{"compound": "CsRbGe2Cl6", "space_group": "Pm", "method": "HSE06", "calculated Eg^dir [eV]": 4.673}